DFT results

ScYN2 [C2], (010) biaxial strain, ε = -1% / DFT-r2SCAN / longest distance from Y to its first shell of neighbours: 2.420 Å / strain normal to the (010) plane: 0.505 %
Y6As5S [C2/m], (001) biaxial strain, ε = +2% / DFT-r2SCAN / longest distance from Y to its first shell of neighbours: 2.927 Å / strain normal to the (001) plane: -1.460 %
YLu2Sc3Pd6 [Immm], +1% uniaxial strain along [001] / DFT-r2SCAN / longest distance from Y to its first shell of neighbours: 2.976 Å / mean transverse strain: -0.335 %
Y8Te3 [C2/m], (100) biaxial strain, ε = -1% / DFT-r2SCAN / longest distance from Y to its first shell of neighbours: 4.192 Å / strain normal to the (100) plane: 0.709 %
YAlGeO5 [Pbam], +4.5% biaxial strain in the (010) plane / DFT-r2SCAN / longest distance from Y to its first shell of neighbours: 2.702 Å / strain normal to the (010) plane: -2.983 %
YLu2TaO7 [Cmcm], +2.25% biaxial strain in the (001) plane / DFT-HSE06 / longest distance from Y to its first shell of neighbours: 2.667 Å / strain normal to the (001) plane: -1.205 %
CrYO3 [Pnma], under uniaxial strain of +1.6% in the [100] direction / DFT-r2SCAN (remark: not the ground state) / longest distance from Y to its first shell of neighbours: 2.639 Å / mean transverse strain: -0.530 %
Pt2Mg4YSr [Amm2], under uniaxial strain of +1% in the [100] direction / DFT-r2SCAN / longest distance from Y to its first shell of neighbours: 3.494 Å / mean transverse strain: -0.292 %
Y2Ir2Co [Immm], at 15 GPa / DFT-PBEsol / longest distance from Y to its first shell of neighbours: 3.425 Å / change in volume: -8.333 %
LuY2La3O9 [P3m1], (10-10) biaxial strain, ε = -1.5% / DFT-r2SCAN (remark: doubtful: the result may have an error that comes from the set-up or the analysis) / longest distance from Y to its first shell of neighbours: 2.650 Å
NbTaScYO8 [P2], under uniaxial strain of +2% in the [100] direction / DFT-r2SCAN / longest distance from Y to its first shell of neighbours: 2.378 Å / mean transverse strain: -1.016 %
GaY3O6 [Cmc2_1], (001) biaxial strain, ε = -1% / DFT-HSE06 / longest distance from Y to its first shell of neighbours: 2.563 Å / strain normal to the (001) plane: 0.579 %